According to DFT-r2SCAN, a (3-2-12) slab of rhombohedral Ti4Rh3 (R-3, No. 148) has a vacuum work function of 4.27 eV. At the r2SCAN+rVV10 level, a (101) slab of orthorhombic AgSn2Te3 (Immm, No. 71) shows a vacuum work function of 4.68 eV. According to DFT-r2SCAN, the (121) surface of RuZn4 (I4/m) has a vacuum work function of 4.65 eV. According to DFT-r2SCAN, a (102) slab of tetragonal MnIrAl2 (P4/mmm, No. 123) has a vacuum work function of 4.62 eV. According to DFT-r2SCAN, a (0001) slab of rhombohedral Cs2Ag3Bi2 (R-3m, No. 166) has a vacuum work function of 3.29 eV. At the DFT-r2SCAN level, a (021) slab of orthorhombic Fe2Co5Be (Pbam, No. 55) shows a vacuum work function of 4.58 eV. At the r2SCAN+rVV10 level, a (011) slab of orthorhombic CsGaP (Immm, No. 71) shows a vacuum work function of 2.94 eV. According to r2SCAN+rVV10, a (0001) slab of rhombohedral Bi3Sb (R-3m, No. 166) has a vacuum work function of 4.14 eV. According to r2SCAN+rVV10, a (110) slab of orthorhombic Th2ZnGa3 (Fmmm, No. 69) has a vacuum work function of 3.81 eV. At the DFT-r2SCAN level, a (332) slab of tetragonal Zr4PdGa (P4/mcc, No. 124) shows a vacuum work function of 3.91 eV. According to DFT-r2SCAN, a (001) slab of tetragonal LaScSi (I4/mmm, No. 139) has a vacuum work function of 2.28 eV. At the r2SCAN+rVV10 level, a (210) slab of cubic Ti2ReOs (Fm-3m, No. 225) shows a vacuum work function of 4.19 eV. At the r2SCAN+rVV10 level, a (110) slab of orthorhombic BaSrSb3 (Pnna, No. 52) shows a vacuum work function of 3.50 eV. At the DFT-r2SCAN level, the (110) surface of Cr2MnFeAl2 (P4mm) shows a vacuum work function of 4.57 eV. At the DFT-r2SCAN level, a (111) slab of orthorhombic La5Ni2Al3 (Cmcm, No. 63) (spin-restricted) shows a vacuum work function of 2.92 eV. According to DFT-r2SCAN, a (01-14) slab of trigonal Ti3Mn2Rh (P-3m1, No. 164) has a vacuum work function of 3.74 eV. According to DFT-r2SCAN, the (11-20) surface of Fe2Al (P-3m1) has a vacuum work function of 4.66 eV. According to DFT-r2SCAN, the (010) surface of Zr3SiO (Cmcm) has a vacuum work function of 3.53 eV. According to DFT-r2SCAN, the (112) surface of PdZnIn (Pnma) has a vacuum work function of 4.20 eV. At the DFT-r2SCAN level, the (001) surface of Ti3IrO (Cmcm) shows a vacuum work function of 3.43 eV. According to DFT-r2SCAN, a (10-11) slab of hexagonal Li2CaAu3 (P63/mmc, No. 194) has a vacuum work function of 3.12 eV. According to DFT-r2SCAN, a (103) slab of tetragonal Fe5GaAl4 (P4/mmm, No. 123) has a vacuum work function of 4.32 eV. At the DFT-r2SCAN level, a (001) slab of orthorhombic LaNbN2 (Pnma, No. 62) shows a vacuum work function of 3.51 eV. At the DFT-r2SCAN level, the (001) surface of VCu2 (Cmme) shows a vacuum work function of 4.32 eV.